Calculated properties

We ran r2SCAN on interstitial Re in molybdenum mononitride (Pnma, orthorhombic) (remark: not checked against measurements; the perfect host can distort, which makes this less sure) and found that its dissolution energy of Re, referenced to bulk Re is 8.36 eV. When the removal of one surface atom as CuF(g) on bare Cu(100) following fluorine adsorption, 1.0 × 10¹⁴ cm⁻² F added (1.01 nm² cell) is calculated with rev-vdW-DF2//r2SCAN+rVV10 (remark: not checked against measurements; an upper bound), the minimum removal energy over the sites sampled, any ligands coming from the surface is 3.80 eV. When H interstitial in amorphous In-Ga-Zn-O (In:Ga:Zn = 10:1:1) (mean over samples) is calculated with DD-PBE0 + transition-state theory with r2SCAN prefactors (remark: a learned potential made the glass; the activation energy is too high, to judge by measurements), the log10 of the defect diffusion coefficient in cm²/s for charge state +1 at 100 °C is -19.4, the log10 of the defect diffusion coefficient in cm²/s for charge state +1 at 200 °C is -15.6 and the log10 of the defect diffusion coefficient in cm²/s for charge state +1 at 300 °C is -13.1. When C on N's site next to Hf on Al's site in wurtzite AlN (P63mc) (charge +1, spin 1/2, about C3v symmetry, nucleus: Hf with 3 N at 2.02 to 2.03 Å and 1 C at 2.09 Å, part of the defect, 2.09 Å from the atom with the most spin) is calculated with PBEsol on HSE06 geometries (remark: the isotropic part lacks core polarization), the isotropic hyperfine coupling constant of ¹⁷⁷Hf is 287 MHz and the dipolar ¹⁷⁷Hf hyperfine coupling constant T (A∥ = a_iso + 2T) is 21.6 MHz. When a Zn atom (bonded to 4 O; 3.58 Å from the defect) at an O vacancy holding one H (charge +1; as H on metal; the missing O was bonded to 2 In and 2 Zn; nearest metals Zn at 1.9 Å, In at 2.3 Å, Zn at 2.6 Å, In at 2.7 Å and Zn at 3.1 Å) in amorphous ternary oxide containing indium and zinc in a mole ratio of 1 to 2 is calculated with LAK on r2SCAN geometries (remark: such values missed their lab check; a learned potential made the glass), the ⁶⁷Zn quadrupolar coupling constant C_Q is 25.8 MHz. We ran r2SCAN on SiGe (F-43m) with 6.25% of the Ge atoms replaced by Be (1.5×10²¹ cm⁻³) (ordered alloy, periodic array of neutral dopants, at the undoped r2SCAN lattice, no spin-orbit coupling) (remark: not checked against measurements) and found that its number of valence-band holes per acceptor is 2. When a neutral Al atom on C's site in bare diamond(001)-2×1 (1.01 nm² cell) is calculated with r2SCAN+rVV10, the mean Al–host bond length ⟨d⟩ at a site in the outermost atomic layer is 1.91 Å and the mean Al–host bond distance at a third-layer site between the dimer rows is 2.06 Å. We ran harmonic transition-state theory on r2SCAN+rVV10//rev-vdW-DF2 on the reaction N2H4* → 2 NH2* on Rh(211) precovered with 1.7 hfac per nm² (1.78 nm² cell, hfac: hexafluoroacetylacetonate) (remark: the same calculation in rev-vdW-DF2 missed its lab check on clean surfaces' barriers; the layer has a lower arrangement that the search missed; the search may have missed a lower arrangement of the layer; any barrier to entering the layer is left out; the slab's lower magnetic state isn't used) and found that its log₁₀ of the reaction probability per gas-surface collision at 300 °C, without blocking by the layer is 0.0. When an isolated Sb adatom at the A-type step (square microfacet) of Re(0001) is calculated with transition-state theory on PBEsol with r2SCAN+rVV10's prefactor (remark: the same calculation in r2SCAN+rVV10 missed its lab check on barriers), the hopping rate per path for step descent at 25 °C is 400000 s⁻¹, the hopping rate per path for step descent at 100 °C is 8.9e+06 s⁻¹, the hopping rate per path for step descent at 250 °C is 3.1e+08 s⁻¹ and the hopping rate per path for step descent at 400 °C is 2.2e+09 s⁻¹. When the reaction Zr-O + H2S → Zr-SH + H-O of one molecule with one Zr-O bond in vitreous ZrO2 (at one 2.01 Å bond picked for a low transition state, with the attacked Zr bonded to 6 O, and the leaving O to 3 Zr at angles of 99° and 151° to the bond) is calculated with r2SCAN+rVV10 (remark: barely checked against measurements; a learned potential made the glass; other bonds change too; probably about 0.2 eV too low, to judge by coupled cluster on molecules; the search is unsure in glasses with a metal; the highest of 2 saddles; includes the molecule's move from another atom, where it may react more easily; next to no barrier is left with zero-point energy; the attacked bond doesn't fully break; a higher saddle may lie on the way), the E_act with respect to the molecule's most favorable state next to the bond is 0.03 eV. We ran r2SCAN molecular dynamics on the recoil ejection of SiCl from the surface of Cl-covered Si0.5Ge0.5(100)(2×1) (two Cl per dimer, one on each atom) (kick 25° from the outward normal at a random open azimuth to the group SiCl as a whole, which has 3 Si-Ge bonds to the surface and whose Si lies 2.03 Å below the highest atom, 1.22 nm² cell at 0 K, one trajectory after a recoil of 7.851 eV) and found that its backward pull on the SiCl unit 12.3 fs into the trajectory is 3.24 eV/Å, its backward pull on the SiCl unit 26.2 fs into the trajectory is 3.94 eV/Å, its backward pull on the SiCl unit 43.06 fs into the trajectory is 1.55 eV/Å, its backward pull on the SiCl unit 63.68 fs into the trajectory is 0.67 eV/Å, its backward pull on the SiCl unit 86.32 fs into the trajectory is 0.49 eV/Å and its backward pull on the SiCl unit 109.57 fs into the trajectory is 0.49 eV/Å. When Ru incorporated on the Al sublattice in GaAlSb2 (P-4m2, tetragonal) (an ordered alloy) is calculated with r2SCAN+rVV10 (remark: the spin is unsure), the number of unpaired electrons (q = +1) is 0.0, the number of unpaired electrons (q = 0) is 1 and the μ_Ru in the PAW sphere at defect charge state q = 0 is 0.55 Bohr magnetons. When a Ga atom (bonded to 4 O; 3.74 Å from the defect) at interstitial H (charge +1; as a hydroxyl; nearest metals Zn at 2.3 Å, Ga at 2.6 Å, Ga at 2.6 Å, Zn at 2.6 Å and Zn at 2.7 Å) in amorphous ternary oxide containing gallium and zinc in a mole ratio of 1 to 1 is calculated with r2SCAN (remark: not checked against measurements; a learned potential made the glass; without the cell's charged background, about 0.2 eV higher per unit of positive charge; with the core hole its sign may differ), the Ga 1s BE shift (initial state only) vs. mean Ga BE of the defect-free film is 0.28 eV and the defect-induced initial-state shift in the Ga 1s binding energy of the same atom is 0.06 eV. When an In atom (bonded to 6 O; to 5 O without the defect; 2.52 Å from the defect) at interstitial H (charge +1; as a hydroxyl; nearest metals In at 2.5 Å, Zn at 2.5 Å, Zn at 2.8 Å, In at 2.9 Å and In at 3.0 Å) in amorphous mixed oxide of indium, gallium and zinc in the atomic proportions 3:2:1 is calculated with HSE06 on r2SCAN geometries (remark: such values missed their lab check, which had only other elements; a learned potential made the glass), the nuclear quadrupole interaction constant C_Q(¹¹⁵In) is 183 MHz. We ran rev-vdW-DF2//r2SCAN+rVV10 on the reaction O(surface) + F2(g) → 2 F(surface) + 1/2 O2(g) on fluorinated monoclinic HfO2(001), with 7.6 bridging F per nm², after replacing 3.8 O per nm² by 2 F each (1.05 nm² cell) (remark: not checked against measurements; the starting surface has a lower form) and found that its mean energy of reaction for building up this coverage from zero is -4.59 eV. We ran rev-vdW-DF2 on Al(C2H5)2Cl* → Al(C2H5)2* + Cl* on Al/Ru-terminated RuAl(110) (remark: this method puts whole depositions too far uphill) and found that its reaction energy for separately adsorbed reactants and products is 0.12 eV.